Q: What does RPBE-D3//r2SCAN+rVV10 give for AlCl3 on Si-CH3-terminated α-cristobalite SiO2(101) (4.9 Si-CH3 per nm²) (molecularly adsorbed at 0.61 per nm²) (remark: not checked against measurements)?
A: The adsorption energy (against half a free Al2Cl6 molecule) is -0.03 eV.

Task: estimate the rev-vdW-DF2 result for the Si adatom on Mo(111) (1.9 Si atoms/nm², most stable site) (remark: this method missed its lab check on pure metals).
Answer: adsorption energy (Si taken from solid Si, negative if exothermic) -1.61 eV

Q: What does HSE06-D3//r2SCAN+rVV10 give for AlMe2Cl adsorbed on Si(100)-(2×1), with one NH2 and one H on each dimer, and every NH2 on the same side of the row (coverage 0.85 per nm², intact) (remark: not checked against measurements)?
A: The adsorption energy (against half a free [AlMe2Cl]2 molecule) is -1.01 eV.

Task: estimate the HSE06-D3(BJ) on r2SCAN+rVV10 geometries result for one Ar atom on free-standing monolayer 1H-MoS2 with two neighbouring S vacancies in the upper face (remark: r2SCAN+rVV10 missed its lab check on the few such cases measured).
Answer: adsorption energy (in its physisorption well on the upper side, negative if bound) -0.180 eV

Task: estimate the rev-vdW-DF2 on r2SCAN+rVV10 geometries result for one H2O molecule on free-standing graphene with a divacancy whose 4 rim atoms are replaced by O (remark: r2SCAN+rVV10 missed its lab check on the few such cases measured).
Answer: adsorption energy (in its physisorption well, negative if bound) -0.227 eV

Task: estimate the RPBE-D3//r2SCAN+rVV10 result for AlMe3 adsorbed on fluorinated α-Al2O3(0001), with 15.3 bridging F per nm² (coverage 0.73 per nm², intact) (remark: not checked against measurements).
Answer: adsorption energy (against half a free Al2Me6 molecule) 0.03 eV

Task: estimate the rev-vdW-DF2//r2SCAN+rVV10 result for AlMe3 adsorbed on a free monolayer of MoS2 (coverage 0.72 per nm², intact) (remark: not checked against measurements).
Answer: adsorption energy (against half a free Al2Me6 molecule) -0.07 eV

Task: estimate the rev-vdW-DF2//r2SCAN+rVV10 result for the reaction GaH(g) → GaH* (adsorption of a growth species) on clean AlN(0001)-(2×2) surface with Al adatoms (1.00 nm² cell) (remark: not checked against measurements; includes a rearrangement of the surface).
Answer: adsorption energy (negative if bound) -2.72 eV

Task: estimate the RPBE on rescaled rev-vdW-DF2 geometries result for B* on Co/Si-terminated CoSi(100) (1.3 B atoms/nm², most stable site) (remark: the same calculation in rev-vdW-DF2 missed its lab check on pure metals; the clean slab may be magnetic; run without spin, though it may be magnetic).
Answer: adsorption energy (B taken from gaseous BH3 minus 3/2 H2, negative if exothermic) 0.30 eV

Task: estimate the RPBE-D3(0) on r2SCAN+rVV10 geometries result for one HCl molecule on free-standing monolayer h-BN with a ten-atom hole (two fused rings) whose 8 rim atoms each carry one H (the relaxed defect's two sides differ, and one is called the upper) (remark: r2SCAN+rVV10 missed its lab check on the few such cases measured).
Answer: adsorption energy (in its physisorption well on the upper side, negative if bound) -0.271 eV and adsorption energy (in its physisorption well on the way out below, negative if bound) -0.294 eV

Q: What does rev-vdW-DF2//r2SCAN+rVV10 give for AlMe3 adsorbed on Si0.5Ge0.5(100), with OH on each dimer's Si and H on its Ge, on alternate sides of the row (coverage 0.82 per nm², intact) (remark: not checked against measurements; one random arrangement of the alloy; at best metastable, as a reacted form is lower in r2SCAN+rVV10)?
A: The adsorption energy (against half a free Al2Me6 molecule) is -0.80 eV.

Q: What does ωB97M-V//r2SCAN+rVV10 give for the reaction GaCH3(g) → GaCH3* (adsorption of a growth species) on H-covered, 2×2-reconstructed InP(001) surface (one H on each dimer, 1.39 nm² cell) (remark: not checked against measurements)?
A: The adsorption energy (negative if bound) is -0.60 eV.

Q: What does HSE06-D3//r2SCAN+rVV10 give for AlMe3 adsorbed on bare GaN(10-10) (coverage 1.01 per nm², intact) (remark: not checked against measurements; partly dissociated, with a bond stretched by over 18%; at best metastable, as a reacted form is lower in r2SCAN+rVV10)?
A: The adsorption energy (against half a free Al2Me6 molecule) is -2.08 eV.

Q: What does RPBE-D3//r2SCAN+rVV10 give for AlCl3 adsorbed on a β-Si3N4(0001) surface terminated with 6.0 OH nm⁻² and 6.0 NH nm⁻² (molecularly adsorbed at 0.67 per nm²) (remark: not checked against measurements; the surface is metastable, as it has a lower form; a bond of the surface opens)?
A: The adsorption energy (against half a free Al2Cl6 molecule) is -1.32 eV.

Q: What does r2SCAN+rVV10 give for AlMe2Cl adsorbed on hydroxylated bixbyite In2O3(111), with 3.4 bridging OH per nm² (coverage 0.56 per nm², intact) (remark: not checked against measurements; at best metastable, as a reacted form is lower in r2SCAN+rVV10)?
A: The adsorption energy (against half a free [AlMe2Cl]2 molecule) is -2.00 eV.

Q: What does RPBE give for BH$_3$ on an initially clean (110) surface of RuAl (coverage 1.00 per nm², intact) (remark: the same calculation in r2SCAN+rVV10 missed its lab check; partly dissociated, with a bond stretched by over 18%)?
A: The adsorption energy (against half a free B2H6 molecule) is -1.22 eV.